bare InAs(110), etch step Br2(g) → Br (on 1 As) + Br (on 1 In) (Br2 breaking its Br-Br bond), 1.57 nm² cell; r²SCAN+rVV10 (remark: the saddle may be that of another motion; charges from the smooth valence density); total Bader charge Q of the gas-derived atoms in the TS structure: -0.52 e
clean mixed-dimer GaP(001)-2×4, reaction Si2H6(g) → SiH3* + SiH3* (dissociative adsorption; SiH3 goes to the Ga atom and SiH3 to the P atom) at the two atoms of one dimer (bare Ga and bare P), computational cell spanning 2.36 nm^2; r²SCAN+rVV10 (remark: charges from the smooth valence density); Bader net charge of the atoms supplied by the gas, at the transition state: -0.08 e
α-Al2O3 (1-102) surface without adsorbates, etch step *AlF + HF(g) → *AlF-F + H (on 1 O), where F is shared with Al (HF splitting its H-F bond; once the site has reacted with 1 HF), lateral cell size: 1.22 nm²; r²SCAN+rVV10 (remark: charges from the smooth valence density); total Bader charge of the atoms that came from the gas (after the step, with any gaseous product gone): -0.21 e